Computed values

Within phonons alone in r²SCAN, at 300 K, the magnesium nickel silicide MgNi3Si2 (space group Imm2, orthorhombic) is found to have a mean free path of electrons at 300 K in r2SCAN of 9.9 nm.